orthorhombic MgPb$_2$S$_4$Sn (Pmm2) by SevenNet-0 (machine-learned potential) → volume per atom 24.4 A^3/atom
TiV5 (Cmmm) by GGA-PBEsol → volume per atom 13.5 A^3/atom